Calculated properties

When the gas-phase dissociative electron attachment e⁻ + HfCl4(SMe2) → HfCl4⁻ + Me2S is calculated with ωB97M-V//ωB97X-D3(BJ) (remark: not checked against measurements), the thermochemical onset at 0 K is -0.39 eV.
When the gas-phase electron-impact dissociative ionization SbO2Cl + e⁻ → Cl⁺ + SbO2 + 2e⁻ is calculated with B2GP-PLYP-D3(BJ)//ωB97X-D3(BJ) (remark: not checked against measurements), the thermochemical onset at 0 K is 15.49 eV.
When the dipolar dissociation (DD) channel e⁻ + GaH3(AsH3) → H⁻ + [GaH2(AsH3)]⁺ + e⁻ (gas phase) is calculated with B2GP-PLYP-D3(BJ)//ωB97X-D3(BJ) (remark: not checked against measurements), the thermochemical onset at 0 K is 8.75 eV.
We ran r²SCAN-D4//ωB97X-D3(BJ) on the dissociative attachment process e + HO2 → H⁻ + O2 in the gas phase (parent molecule: hydroperoxyl radical) (remark: not checked against measurements) and found that its thermochemical onset at 0 K is 1.20 eV.
When the gas-phase dissociative ionization e⁻ + GaCl(NEt2) → GaCl⁺ + NEt2 + 2 e⁻ is calculated with PBE0-D3(BJ)//ωB97X-D3(BJ) (remark: not checked against measurements), the thermochemical onset at 0 K is 10.62 eV.
We ran ωB97M-V//ωB97X-D3(BJ) on the gas-phase dissociative electron attachment e⁻ + TiCl2Br2 → TiClBr2⁻ + Cl (remark: not checked against measurements; unsure, as CCSD(T) disagrees) and found that its thermochemical onset at 0 K is 1.23 eV.
We ran B2GP-PLYP-D3(BJ)//ωB97X-D3(BJ) on the dipolar dissociation (DD) channel e⁻ + POF → F⁻ + [PO]⁺ + e⁻ (gas phase) (remark: not checked against measurements) and found that its thermochemical onset at 0 K is 10.54 eV.
We ran B2GP-PLYP-D3(BJ)//ωB97X-D3(BJ) on the gas-phase ion-pair formation e⁻ + GaBr3(NCMe) → GaBr2(NCMe)⁺ + Br⁻ + e⁻ (NCMe: acetonitrile) (remark: not checked against measurements) and found that its thermochemical onset at 0 K is 6.73 eV.
When the gas-phase dissociative ionization e⁻ + Ru(CO)3(NCMe) → Ru(CO)3⁺ + MeCN + 2 e⁻ (NCMe: acetonitrile) is calculated with r²SCAN-D4//ωB97X-D3(BJ) (remark: not checked against measurements), the thermochemical onset at 0 K is 9.22 eV.
When the dissociative attachment process e + BClI2 → Cl + BI2⁻ in the gas phase is calculated with PBE0-D3(BJ)//ωB97X-D3(BJ) (remark: not checked against measurements), the thermochemical onset at 0 K is 3.17 eV.
When the gas-phase dissociative electron attachment e⁻ + WCl5(SMe) → WCl4(SMe)⁻ + Cl is calculated with PBE0-D3(BJ)//ωB97X-D3(BJ) (remark: not checked against measurements), the thermochemical onset at 0 K is -1.08 eV.
We ran r²SCAN-D4//ωB97X-D3(BJ) on CuCl⁻ formation from gaseous CuCl(PH3) by electron-induced dipolar dissociation with loss of PH3⁺ (remark: not checked against measurements) and found that its thermochemical onset at 0 K is 10.15 eV.
When e + SiF3(O2CH) → F + SiF2(O2CH)+ + 2e (dissociative ionization, gas phase) is calculated with ωB97M-V//ωB97X-D3(BJ) (remark: not checked against measurements), the thermochemical onset at 0 K is 13.94 eV.
We ran CCSD(T)//ωB97X-D3(BJ) on the gas-phase dissociative electron attachment e⁻ + CoF2Cl → CoF2 + Cl⁻ (remark: not checked against measurements) and found that its thermochemical onset at 0 K is -1.52 eV.
When e + HN3 → H + NNN+ + 2e (dissociative ionization, gas phase) (parent molecule: hydrazoic acid) is calculated with CCSD(T)//ωB97X-D3(BJ), the thermochemical onset at 0 K is 14.80 eV.
We ran CCSD(T)//ωB97X-D3(BJ) on the gas-phase ion-pair formation e⁻ + SnMe2(SiH3) → SnMe(SiH3)⁺ (rearranged) + CH3⁻ + e⁻ (remark: not checked against measurements) and found that its thermochemical onset at 0 K is 8.88 eV.
We ran ωB97M-V//ωB97X-D3(BJ) on e + GeH2(C2H4) → H + GeH(C2H4)+ + 2e (dissociative ionization, gas phase) (remark: not checked against measurements) and found that its thermochemical onset at 0 K is 9.67 eV.
We ran B2GP-PLYP-D3(BJ)//ωB97X-D3(BJ) on the gas-phase dissociative electron attachment e⁻ + AsH2(SMe) → AsH(SMe) + H⁻ (remark: not checked against measurements) and found that its thermochemical onset at 0 K is 2.24 eV.
We ran CCSD(T)//ωB97X-D3(BJ) on the dipolar dissociation (DD) channel e⁻ + CoFCl2 → F⁻ + [CoCl2]⁺ + e⁻ (gas phase) (remark: not checked against measurements) and found that its thermochemical onset at 0 K is 10.16 eV.
When the gas-phase ion-pair formation e⁻ + SbH2Et → SbH2⁻ + C2H5⁺ + e⁻ is calculated with PBE0-D3(BJ)//ωB97X-D3(BJ) (remark: not checked against measurements), the thermochemical onset at 0 K is 9.07 eV.
We ran r²SCAN-D4//ωB97X-D3(BJ) on the dissociative attachment process e + CH3CF3 → H⁻ + CF3CH2 in the gas phase (parent molecule: 1,1,1-trifluoroethane) (remark: not checked against measurements) and found that its thermochemical onset at 0 K is 3.59 eV.
When the gas-phase dissociative electron attachment e⁻ + AlMe2(NMe2) → AlMe2⁻ + NMe2 is calculated with PBE0-D3(BJ)//ωB97X-D3(BJ) (remark: not checked against measurements), the thermochemical onset at 0 K is 3.08 eV.
We ran ωB97M-V//ωB97X-D3(BJ) on the gas-phase ion-pair formation e⁻ + CF3CH=CHF → CF3CCHF⁺ (rearranged) + H⁻ + e⁻ (parent molecule: (E)-1,3,3,3-tetrafluoropropene) (remark: not checked against measurements) and found that its thermochemical onset at 0 K is 11.90 eV.
When the gas-phase dissociative ionization e⁻ + Co(CO)(NO)(PF3) → Co(CO)(PF3) + NO⁺ + 2 e⁻ is calculated with ωB97M-V//ωB97X-D3(BJ) (remark: not checked against measurements; the double hybrid and the other functionals disagree; spin-contaminated), the thermochemical onset at 0 K is 11.04 eV.